{"formula": "B1 LaSb", "xc": "GGA-PBE", "density of electronic states g(E) within roughly 0.2 eV on either side of the Fermi level [states/eV per atom]": 0.145}
{"formula": "Cu", "sg": "Fm-3m", "xc": "GGA-PBE", "density of electronic states g(E) within roughly 0.2 eV on either side of the Fermi level [states/eV per atom]": 0.300, "mean magnitude of the group velocity on the Fermi surface [10⁵ m/s]": 10.87}